First-principles data

the gas-phase dissociative ionization e⁻ + MoCl2(PMe3) → MoCl2⁺ + PMe3 + 2 e⁻ by r2SCAN-D4//ωB97X-D3(BJ) (remark: not checked against measurements) -> reaction threshold energy from thermochemistry at 0 K 10.32 eV
gas-phase ion-pair dissociation e⁻ + HOCl → OH⁺ + Cl⁻ + e⁻ by B2GP-PLYP-D3(BJ)//ωB97X-D3(BJ) (remark: not checked against measurements) -> reaction threshold energy from thermochemistry at 0 K 11.62 eV
dissociative electron attachment to gas-phase IrOBr yielding Br⁻ and IrO by r2SCAN-D4//ωB97X-D3(BJ) (remark: not checked against measurements; a ground state's spin is unsure) -> reaction threshold energy from thermochemistry at 0 K 0.44 eV
gas-phase ion-pair formation e⁻ + GeH2(OMe) → GeH2⁻ + OCH3⁺ (rearranged) + e⁻ by PBE0-D3(BJ)//ωB97X-D3(BJ) (remark: not checked against measurements) -> reaction threshold energy from thermochemistry at 0 K 8.78 eV
dissociative attachment of a free electron to OsH2 (gas phase, products OsH⁻ and H) by ωB97M-V//ωB97X-D3(BJ) (remark: not checked against measurements; a ground state's spin is unsure) -> reaction threshold energy from thermochemistry at 0 K 1.96 eV
the gas-phase dissociative ionization e⁻ + Mo(NtBu)2(NMe2) → Mo(NtBu)2 + NMe2⁺ + 2 e⁻ by ωB97M-V//ωB97X-D3(BJ) (remark: not checked against measurements; a ground state's spin is unsure; the ion is taken intact, though it has a lower isomer) -> reaction threshold energy from thermochemistry at 0 K 12.44 eV
dissociative attachment of a free electron to AlH2(SH) (gas phase, products AlH(SH)⁻ and H) by B2GP-PLYP-D3(BJ)//ωB97X-D3(BJ) (remark: not checked against measurements) -> reaction threshold energy from thermochemistry at 0 K 2.05 eV
gas-phase dissociative electron attachment e⁻ + MoCl4(OtBu) → MoCl4 + OtBu⁻ by ωB97M-V//ωB97X-D3(BJ) (remark: not checked against measurements) -> reaction threshold energy from thermochemistry at 0 K 0.64 eV
gas-phase dissociative ionization e⁻ + Al(Me-amd) → Al + Me-amd⁺ (rearranged) + 2 e⁻, Me-amd: N,N'-dimethylacetamidinato by r2SCAN-D4//ωB97X-D3(BJ) (remark: not checked against measurements) -> reaction threshold energy from thermochemistry at 0 K 12.43 eV
dissociative electron attachment to gas-phase BCl(AsH3) yielding Cl⁻ and B(AsH3) by B2GP-PLYP-D3(BJ)//ωB97X-D3(BJ) (remark: not checked against measurements; the neutral has a lower form) -> reaction threshold energy from thermochemistry at 0 K 1.46 eV
dissociative electron attachment to gas-phase SbHCl yielding H⁻ and SbCl by PBE0-D3(BJ)//ωB97X-D3(BJ) (remark: not checked against measurements) -> reaction threshold energy from thermochemistry at 0 K 1.87 eV
the gas-phase dissociative electron attachment e⁻ + InMe(OH2) → In(OH2)⁻ (as loosely held pieces) + CH3 by CCSD(T)//ωB97X-D3(BJ) (remark: not checked against measurements) -> reaction threshold energy from thermochemistry at 0 K 1.80 eV